DFT-r2SCAN gives WCrAl [P3m1] a plasma energy ħω_p of 1.28 eV, a Fermi velocity vF (rms) of 3.26 ×10⁵ m/s, a ρ0 × λ of 102 ×10⁻¹⁶ Ω m², an ωp,min of 1.01 eV, a highest plasma frequency ωp in any direction of 1.40 eV and an electrical resistivity times electron mean free path (ρ·λ) for transport along the best axis of 89.5 ×10⁻¹⁶ Ω m².